First-principles data

When Ca$_{2}$Sc$_{2}$Sb$_{2}$P(100) in I4/mmm, #139 (film 7.2 angstroms in thickness) is calculated with HSE, the work function is 3.27 eV.

When Ag$_{3}$Cu$_{7}$(110) in Pmmm, #47 (film 6.1 angstroms in thickness) is calculated with GGA-PBEsol (remark: doubtful: the cells may differ in a second way, such as a distortion that only some of them made, so their differences needn't come from the stated change), the work function is 4.71 eV.

We ran TASK on the (100) surface of Cu7Al3 in C2/m (12.8 Å film) and found that its work function is 4.03 eV.

When the (100) surface of RbCuCl3 in I4/mcm (14.1 Å film) is calculated with r²SCAN, the work function is 6.54 eV.